{"compound": "YB4 (100) (P4/mbm)/CuAl2 (110) (I4/mcm) interface", "method": "r2SCAN+rVV10", "work of separation [J/m²]": 2.50, "shortest distance across [Å]": 2.12, "contact potential [eV]": -0.69}
{"compound": "Ge (110) (Fd-3m)/ZnSnAs2 (110) (I-42d) heterostructure", "method": "r2SCAN+rVV10 with HSE06 band edges", "remark": "not checked against measurements", "valence offset (film less substrate) [eV]": 0.39, "conduction offset (film less substrate) [eV]": 0.41}
{"compound": "CuZn(110) on CoSi(001) (FeSi structure)", "method": "r2SCAN+rVV10", "work of separation [J/m²]": 2.88, "work of adhesion (at most twice the metal's surface energy) [J/m²]": 2.88, "contact angle [degrees]": 39, "spacing [Å]": 1.81}
{"compound": "Pb (111) on top of Ta2O5 (111)", "method": "r2SCAN+rVV10", "spacing [Å]": 2.43}
{"compound": "P-4m2 HgCdTe2(112) [zincblende (110)] on F-43m BeSe(110)", "method": "r2SCAN+rVV10 with HSE06 band edges", "valence offset (film less substrate) [eV]": 0.92, "conduction offset (film less substrate) [eV]": -1.98}
{"compound": "ZrIr3 on top of O-terminated diamond (100)", "method": "r²SCAN", "interface energy [J/m²]": -1.55}
{"compound": "I-42d CuBS2(110) on P4/nmm LaCuOS(001)", "method": "r2SCAN+rVV10", "work of separation [J/m²]": 0.75, "shortest distance across [Å]": 2.18, "interface dipole [eV]": 0.39}
{"compound": "Rb2S (110) (Fm-3m)/BaAu2P4 (001) (Fddd) interface", "method": "r2SCAN+rVV10", "shortest distance across [Å]": 2.22}
{"compound": "P-3m1 Sb2Te(0001) on Cmcm SrSn(010)", "method": "r2SCAN+rVV10", "work of separation [J/m²]": 0.87, "shortest distance across [Å]": 3.19, "contact potential [eV]": 2.70}
{"compound": "MoTe2 (0001) (P63/mmc)/NiF2 (100) (P42/mnm) heterostructure", "method": "r2SCAN+rVV10 with HSE06 band edges", "valence offset (film less substrate) [eV]": 3.84, "conduction offset (film less substrate) [eV]": -0.94}
{"compound": "Ga2O3 (100) (C2/m)/CdS (100) (F-43m) interface", "method": "r2SCAN+rVV10", "work of separation [J/m²]": 0.55, "shortest distance across [Å]": 2.35, "interface dipole [eV]": 0.10}
{"compound": "Ti dopant on the interfacial Co site of the CoSi2(001)/Si(001) contact, sevenfold interface structure", "system": "incorporated dose: 1.69x10^14 at/cm2", "method": "r²SCAN", "remark": "another sort of site lies lower; the contact is strongly strained; a lone dopant may differ; an idealized interface; this method failed its lab check", "energy relative to the main interface site (as an interstitial, in the interior of Si) [eV]": 1.61, "energy relative to the main interface site (as an interstitial, in the interface) [eV]": -1.52, "energy relative to the main interface site (in place of Co, in the first atomic layer of CoSi2) [eV]": 0.00, "energy relative to the main interface site (in place of Co, in the third atomic layer of CoSi2) [eV]": 0.33, "energy relative to the main interface site (in place of Co, in the interior of CoSi2) [eV]": 0.83, "energy relative to the main interface site (as an interstitial, in the interior of CoSi2) [eV]": -1.17}
{"compound": "Nb3Zr on amorphous ZrO2", "method": "r²SCAN", "remark": "a learned potential made the glass; this method failed a lab check: effective work function on HfO₂", "effective work function [eV]": 3.768}
{"compound": "LaBi (100) (Fm-3m)/AlInP2 (112) (P-4m2) [zincblende (110)] interface", "method": "r2SCAN+rVV10", "shortest distance across [Å]": 2.65, "interface dipole [eV]": -0.79}
{"compound": "amorphous ZrO2 with a crystalline HfTi metal gate, with 2 O/nm² at the interface", "method": "r²SCAN", "remark": "a learned potential made the glass", "work function of the parted electrode [eV]": 3.932, "unrelaxed work of separation [J/m²]": 4.357}
{"compound": "I4/m CsAgO(110) on P63mc GaN(11-20)", "method": "r2SCAN+rVV10 with HSE06 band edges", "valence offset (film less substrate) [eV]": 0.64, "conduction offset (film less substrate) [eV]": 0.18}